Calculations on the Ga–Sn complex (GaSi–SnSi) in c-elemental silicon (charge 0, spin 1/2, about C3v symmetry, nucleus: Sn with 3 Si at 2.53 Å and 1 Ga at 2.66 Å, part of the defect and with the most spin) with r2SCAN on HSE06 geometries (remark: probably depends on the cell's size) yield a site spin magnetisation (Voronoi-cell integration) of 0.150 electrons.
With DD-PBE0 on HSE06 geometries, we obtain for the W interstitial (W$_{i}$) in 4H-carborundum (4H polytype, charge +1, spin 1/2, about C3v symmetry, nucleus: Si with 4 C at 1.77 to 2.05 Å and 1 W at 2.21 Å, 2.21 Å from the atom with the most spin, mean of 3 alike) a site spin magnetisation (Voronoi-cell integration) of 0.021 electrons.